SnPtS4 (C2/m), sheet, 2 layers by DFT-PBE => EA 4.81 eV
Hf3SSe5 (Cm, #8), two-dimensional crystal, 1 layer by r2SCAN+D3(BJ) => EA 4.91 eV
Mg2ZnO3 (magnesium zinc oxide) (P-3m1, #164), (10-10) surface plane, 10.4 Å film by TPSS => EA 3.69 eV
orthorhombic SnSrO3(1 0 0) slab (Pnma, #62), 11.6 Å film by DFT-PBE => EA 4.72 eV
GaAlSe3 (gallium aluminum selenide) (Cm, #8), (0 1 0) surface plane, 5.7 Å film by DFT-PBEsol => EA 4.45 eV
GaInSeTe, two-dimensional crystal by PBEsol+D3(BJ) (remark: doubtful) => EA 4.48 eV
MgCoO2 (Pmn21), (100) surface, 4.9 Å film by DFT-r2SCAN (remark: not the ground state) => EA 3.25 eV
Li2ClBr(1 1 0) slab (P4/mmm, #123), 10.7 Å film by HSE06@PBE => EA 1.32 eV